{"compound": "Sn6Se5", "space_group": "C2/m", "method": "PBEsol", "density of states within about 0.4 eV of the Fermi energy [states/eV per atom]": 0.359}
{"compound": "Mg4LaGa3", "space_group": "P4/mmm, No. 123", "method": "PET-OMat-S (machine-learned potential)", "incompressibility [GPa]": 50}
{"compound": "Cu3W13", "space_group": "Amm2, No. 38", "method": "PET-MAD-S 1.6 (machine-learned potential)", "V/N [Å³ per atom]": 15.3}
{"compound": "ZrNbI6", "space_group": "P-31m, No. 162", "method": "r2SCAN+D3(BJ)", "remark": "doubtful: the cells may be in different spin or electronic states, so their differences needn't come from the stated change", "crystal density [g cm⁻³]": 5.384, "mean nearest-neighbour distance [Å]": 2.856, "lattice parameter along the a axis [Å]": 7.278, "c lattice constant [Å]": 6.357, "average distance from the Nb site to its 6 nearest neighbors [Å]": 2.851}
{"compound": "GaAl3N4", "space_group": "C2/m", "method": "PBEsol", "effective mass of electrons [m_0]": 0.38}
{"compound": "Hg2PoTe", "space_group": "P4/mmm", "system": "+1% uniaxial strain along [110]", "method": "MS-B86bl", "V/N [Å³ per atom]": 28.9}
{"compound": "Zr4S2Se5Te", "space_group": "P3m1, No. 156", "method": "rev-vdW-DF2", "density of states within about 0.4 eV of the Fermi energy [states/eV per atom]": 0.221}
{"compound": "MoRh4Cu", "space_group": "I422, No. 97", "method": "PBEsol", "remark": "doubtful: two programs disagree under PBEsol", "real part of the complex refractive index at 589 nm": 4.108, "imaginary part of the refractive index at 589 nm": 4.273, "real part of the complex refractive index at 193 nm": 0.902}
{"compound": "TaPt6Sn", "space_group": "P4/mmm, No. 123", "system": "-1.5% equibiaxial strain in (001)", "method": "HSE06", "density of states within about 0.2 eV of the Fermi energy [states/eV per atom]": 0.384}
{"compound": "SrHfN2O8", "space_group": "P-3, No. 147", "method": "HSE06", "calculated band gap [eV]": 5.64}
{"compound": "KGaGeO4", "space_group": "C2", "method": "PBEsol", "V/N [Å³ per atom]": 16.2}
{"compound": "Ti4VSe8", "space_group": "C2/m, No. 12", "method": "PBEsol+DMFT", "largest persistent d-electron local moment in the paramagnet [Bohr magnetons]": 2.284, "maximum instantaneous local moment of a d shell [Bohr magnetons]": 2.639}